Simulation summary

We ran r2SCAN+U, quasi-harmonic to first order on Cu3Ge2Nb2O12 in Pn-3 and found that its orientation-averaged CLTE at 300 K calculated with r²SCAN+U is 5.4 ppm/°C, its r2SCAN+U mean CLTE, 300 K to 1000 K is 6.9 ppm/°C, its average Grüneisen parameter at 300 K (r2SCAN+U) is 1.26 and its product of volumetric thermal expansion coefficient and isothermal bulk modulus at 300 K (r2SCAN+U) is 3.74 MPa/K.
When monoclinic Tl6ZnAu10PdAs4P8 in Pm is calculated with LDA, the formation enthalpy is -0.09 eV atom⁻¹.
When a neutral O vacancy in MgMnHfO4 in P4122 (O-rich) is calculated with r2SCAN+U, the E_form is 6.68 eV.
We ran r2SCAN on monoclinic SbO2F(100) in P2_1/c and found that its ionization potential (IP) is 9.83 eV.
When tetragonal SnAg2Br4 in I4/mmm is calculated with r2SCAN+rVV10, the average volume per atom is 27.7 Å³/atom.
We ran r2SCAN on the (102) surface of Cs2CuPdI5 in P4/mmm (remark: perhaps lowered by a distortion) and found that its surface energy σ is 0.08 J/m^2.
We ran HSEsol on BiInO3 in Pna21 and found that its theoretical minimum direct energy gap is 4.31 eV, its theoretical Eg^SOC is 3.76 eV, its density is 8.99 g/cc and its decomposition energy (negative if stable) is 34 meV atom⁻¹.
We ran r2SCAN+rVV10 on triclinic NbXeF7 in P-1 and found that its net spin moment is 0.00 Bohr magnetons per atom.
We ran r2SCAN+rVV10 on rhombohedral Sn2AuSe4 in R-3m and found that its bulk modulus K is 45 GPa.
We ran r2SCAN+rVV10 on orthorhombic Ag2LiSbS4 in Pmn2_1 and found that its net spin moment is 0.00 Bohr magnetons per atom.
When orthorhombic InZnSbTe in Pmn2_1 is calculated with r2SCAN, the formation enthalpy is -0.38 eV atom⁻¹.
We ran r2SCAN on hexagonal AlP in P6_3 and found that its density is 2.26 g/cc, its decomposition energy (negative if stable) is 68 meV atom⁻¹ and its cohesive energy per atom is 4.18 eV atom⁻¹. When AlP (F-43m) is measured, the cohesive energy is 198 kcal/mol. When AlP (cubic, F-43m) is measured, the density is 2.4 g/cm³ (300 K).